We ran PBE0+D3(BJ) on GaAlCu₂Se₄ (I4̄, #82) (remark: doubtful: it includes the strain energy of another functional's geometry) and found that its energy of mixing from CuAlSe2 and CuGaSe2 in the I-42d structure is 0.925 meV/atom.